DFT results

With r2SCAN, we obtain for tetragonal GaAgPt₂ (I4/mcm) a mass per unit volume of 15.25 g/cm³, an energy relative to competing phases of 80 meV/atom, a cohesive energy of the solid of 4.62 eV per atom and a density of states at the Fermi level of 0.20 per eV per atom.